Crystal & Symmetry & Case & Method & Result & observed \\
\hline
NiFe & R$\bar{3}$m, #166 & - & WC & density of states N(E) averaged over approximately E$_F$ ± 0.2 eV 0.939 states/eV per atom; average electron speed at the Fermi level 3.447 10⁵ m/s; spin polarisation in the vicinity of the Fermi level -40.68 %; highest spin moment of any atom 2.394 μB & Fe0.5Ni0.5 (alloy, Fm-3m): ordered moment = 2.54 μB (single crystal, for Fe, 300 K, disordered, neutron scattering) \\
GaPN$_2$O & Cm, #8 & ε$_{biax}$ = +3% in the (001) plane & HSE06@PBE & computed direct band gap 4.587 eV & - \\
Sr2NbZrO6 & P4/mmm & at 15 GPa & PBE & density of states N(E) averaged over approximately E$_F$ ± 0.2 eV 0.191 states/eV per atom & - \\
Hf$_2$GeSiO$_8$ & I$\bar{4}$, #82 & ε$_{biax}$ = -1.5% in the (110) plane & PBE & half-trace of the in-plane stress tensor (compression negative) -5.665 GPa & - \\
cubic strontium zirconate & Pm$\bar{3}$m, #221 & at 7.5 gigapascals & PBE & electron effective mass m* 0.49 mₑ & - \\
TiWSi$_4$ & Amm2, #38 & ε$_{biax}$ = -3.6% in the (001) plane & r2SCAN & density of states N(E) averaged over approximately E$_F$ ± 0.2 eV 0.512 states/eV per atom; E$_{strained}$ − E$_{unstrained}$ 24.86 meV atom⁻¹; half-trace of the in-plane stress tensor (compression negative) -6.766 GPa & - \\
GaIn$_2$As$_3$ & Cmcm, #63 & at 6 gigapascals & MS2 & density of states N(E) averaged over approximately E$_F$ ± 0.4 eV 0.447 states/eV per atom & - \\
TiRuO4 & P21/c & +3.38% shear strain between [001] and [010] & TPSS & magnetization M 0.18 μB/atom & - \\
MnGeS2 & C2/m & -1% biaxial strain in the (001) plane & WC & highest spin moment of any atom 4.117 μB & - \\
SnSi4Ge5 & R3m & -1% biaxial strain in the (0001) plane & PBEsol & density of states N(E) averaged over approximately E$_F$ ± 0.2 eV 0.089 states/eV per atom; E$_{strained}$ − E$_{unstrained}$ 2.279 meV atom⁻¹; half-trace of the in-plane stress tensor (compression negative) -1.625 GPa & - \\
zincblende SnGe & - & - & GFN1-xTB (tight binding) & volume 28.3 A^3/atom & - \\
NbSi3C2Ge2 & P3m1 & - & GFN1-xTB (tight binding) & density of states N(E) averaged over approximately E$_F$ ± 0.2 eV 0.669 states/eV per atom & - \\